Computed values

EAM (force field) predicts that monoclinic Fe1 Ni4 Pd2 Pt1 in P2/m has an aggregate shear-wave velocity V<sub>S</sub> of 2.106 km s⁻¹ and a θ<sub>D</sub>^el of 305.4 K. hybrid DFT (HSE06) predicts that hexagonal Fe1 Pd1 S2 in P-6m2 (using the VPdS<sub>2</sub> cell parameters) has an aggregate shear-wave velocity V<sub>S</sub> of 2.554 km s⁻¹ and a θ<sub>D</sub>^el of 341.2 K. PET-OMat-S (machine-learned potential) predicts that triclinic Bi2 In1 Sn2 Tl1 in P1 has an aggregate shear-wave velocity V<sub>S</sub> of 0.967 km s⁻¹ and a θ<sub>D</sub>^el of 104.5 K. PET-OMAD-S (machine-learned potential) gives Ag2CdGeSSe3 in Amm2 an aggregate shear-wave velocity V<sub>S</sub> of 1.659 km s⁻¹ and a θ<sub>D</sub>^el of 191.1 K. DFT (r2SCAN) predicts that orthorhombic O4 Pt1 Sr2 in Cmmm has an aggregate shear-wave velocity V<sub>S</sub> of 2.737 km s⁻¹ and a θ<sub>D</sub>^el of 354.5 K. DFT-PBEsol gives tetragonal Co2 Fe9 Mn1 in P4/mmm (remark: doubtful) an aggregate shear-wave velocity V<sub>S</sub> of 4.044 km s⁻¹ and a θ<sub>D</sub>^el of 614.0 K. DFT-PBEsol gives hexagonal Bi2 Ni1 V6 in P-62m (using the Ti<sub>6</sub>NiBi<sub>2</sub> cell parameters) an aggregate shear-wave velocity V<sub>S</sub> of 1.625 km s⁻¹ and a θ<sub>D</sub>^el of 207.6 K. hybrid DFT (HSE06) predicts that tetragonal Al4 As5 Ga1 in I-4m2 has an aggregate shear-wave velocity V<sub>S</sub> of 3.367 km s⁻¹ and a θ<sub>D</sub>^el of 392.1 K.